compound, case, functional, remark, net spin on the atom (in its Voronoi cell) [electrons]
c-Si, "Rh at an interstitial site, charge 0, spin 1/2, about C2v symmetry, nucleus: Rh with 10 Si at 2.41 to 2.89 Å, part of the defect and with the most spin", PBEsol on HSE06 geometries, not a gapped ground state in this method; sensitive to the k-mesh, 0.257
4H-CSi, "pair made of H at an interstitial site and N at an interstitial site, 4H polytype, charge +1, spin 1/2, about Cs symmetry, nucleus: Si with 1 N at 1.75 Å and 3 C at 1.84 to 1.88 Å, 1.75 Å from the atom with the most spin", DD-PBE0 on HSE06 geometries, -, -0.001